First-principles data

Q: What does HSE06 give for Ba2TiSnO6 [P4/mmm] (+1% (001) biaxial strain)?
A: The calculated VBM–CBM gap is 2.9 eV.

Q: What does WC give for Sc2InGaN4 [Fmmm]?
A: The calculated VBM–CBM gap is 1.4 eV.

Q: What does HSE06 give for Pb2MnHgO4 [P4/mmm] (pressure: 5 GPa)?
A: The calculated VBM–CBM gap is 0.5 eV.

Q: What does optB88-vdW give for MgAgZnGe [F-43m] (on the lattice of MgAgZnSn)?
A: The calculated VBM–CBM gap is 0.0 eV.

Q: What does PBE give for Cs2TaPAs [Immm]?
A: The calculated VBM–CBM gap is 0.0 eV.

Task: estimate the HSE06 result for a sheet of Bi2GaSbTe6.
Answer: calculated VBM–CBM gap 0.8 eV

Q: What does SCAN give for HfZrO4 [P21/m]?
A: The calculated VBM–CBM gap is 4.8 eV.

Task: estimate the HSE06 result for NaLi2H3 [P-3m1].
Answer: calculated VBM–CBM gap 4.9 eV